Calculated properties

Formula & Symmetry & System & Theory & Remark & Result \\
\hline
o-HfO2 & Pca2_1, no. 29 & carbon–titanium defect pair (C_O–Ti_Hf), minimum-energy configuration at every charge state & DD-r2SCAN & the pair may not be bound; the supercell may bias an open shell's anisotropy; not checked against measurements & minimum principal component of the elastic dipole tensor, charge state -3, Fermi level at the valence band maximum (positive for expansion) 8.3 eV; middle eigenvalue of the elastic dipole tensor, charge state -3, EF at the valence band maximum (positive for lattice expansion) 18.6 eV; largest principal elastic dipole component, q = -3, Fermi level referenced to and set at the VBM (positive sign for lattice dilation) 22.6 eV \\
4H-SiC & - & chlorine–oxygen defect pair (Cl_C–O_i), minimum-energy configuration at every charge state & r2SCAN meta-GGA & not checked against measurements & minimum principal component of the elastic dipole tensor, charge state +3, Fermi level at the valence band maximum (positive for expansion) 11.4 eV; middle eigenvalue of the elastic dipole tensor, charge state +3, EF at the valence band maximum (positive for lattice expansion) 29.3 eV; largest principal elastic dipole component, q = +3, Fermi level referenced to and set at the VBM (positive sign for lattice dilation) 48.1 eV \\